Simulation summary

Measurements on SrSe (Fm-3m) find a bulk modulus of 46.7 GPa (298 K, isothermal). At the GGA-PBE level, rock-salt SrSe (Fm$\bar{3}$m, cubic) shows a bulk modulus B of 41 GPa.
In the lab, Mo5B2Si (T2, tetragonal D8, I4/mcm) at ambient pressure shows a density of 8.8 g/cm³. In the lab, Mo5B2Si (tetragonal, I4/mcm) at ambient pressure shows a = 5.998, c = 11.027 Å. At the r²SCAN level, Mo5B2Si (I4/mcm) (at 2.5 GPa) shows a lattice parameter a of 6.013 Å, a lattice parameter c of 11.06 Å, a theoretical density of 8.791 g/cm^3, a mean nearest-neighbor separation of 2.290 Å, a minimum distance from Si to its nearest neighbors of 2.560 Å and a maximum first-shell bond length around silicon of 2.766 Å.
When unstrained MgIn (β'', L10, P4/mmm) is measured, a = 3.24, c = 4.38 Å (approximate composition, stable below about 300 C). According to GGA-PBE, CuAu-type MgIn ((110)-plane biaxial strain: +2%) has a lattice parameter a of 3.274 Å, a lattice parameter c of 4.520 Å, a theoretical density of 4.771 g/cm^3, a mean nearest-neighbor separation of 3.210 Å, a minimum distance from Mg to its nearest neighbors of 3.210 Å and a maximum first-shell bond length around magnesium of 3.274 Å.
According to GGA-PBE, In$_3$Al$_2$As$_5$ (Cm, monoclinic) ((100)-plane biaxial strain: +3%) has an average volume per atom of 28 Å³ per atom.
According to SevenNet-l3i5 (machine-learned potential), epsilon-Hf$_3$N$_2$ has a ΔE$_f$ of -1.5 eV per atom.
At the GGA-PBEsol level, an isolated sheet of SnGeO$_2$ shows a mean nearest-neighbor separation of 1.988 Å, a distance between the outermost atomic planes of 2.407 Å, a lattice parameter a of 3.126 Å, a unit-cell edge length b of 4.457 Å and a mean radius of the first coordination shell around the oxygen site of 2.222 Å.
At the GGA-PBEsol level, PtPd2NiSi4 (Pm) shows a ΔE$_f$ of -0.6 eV per atom.
According to GGA-PBEsol, BaHgPb (C2/m, monoclinic) ((001)-plane biaxial strain: +4.5%) has a theoretical energy gap of 0.0 eV.